Simulation summary

a-InGaZnO$_4$ (low density, 4.75 g/cc), O atom (bonded to 2 In, 1 Ga and 1 Zn at 1.92 to 2.36 Å), defect-free, melt-quenched sample 3; LAK on r2SCAN geometries (remark: such values missed their lab check; a learned potential made the glass); ¹⁷O quadrupolar coupling constant C_Q 3.17 MHz